First-principles data

Si-I, Be on a lattice site, charge -1, spin 1/2, about C3v symmetry, nucleus: Be with 4 Si at 2.20 to 2.37 Å, part of the defect, 2.37 Å from the atom with the most spin
functional: PBEsol on HSE06 geometries
remark: probably depends on the cell's size
isotropic hyperfine coupling constant for ⁹Be: -1.51 MHz
b(⁹Be) in A∥ = a + 2b: -1.00 MHz
⁹Be quadrupole coupling constant: 0.59 MHz
∫(ρ↑ − ρ↓) dV over the atom's Voronoi cell: 0.073 electrons

α-quartz SiO₂, substitutional Be on the Si site, charge -1, spin 1/2, about C1 symmetry, nucleus: Be with 4 O at 1.55 to 1.65 Å, part of the defect, 1.65 Å from the atom with the most spin
functional: r2SCAN on HSE06 geometries
isotropic hyperfine coupling constant for ⁹Be: 4.01 MHz
b(⁹Be) in A∥ = a + 2b: 0.93 MHz
⁹Be quadrupole coupling constant: 0.83 MHz
∫(ρ↑ − ρ↓) dV over the atom's Voronoi cell: -0.011 electrons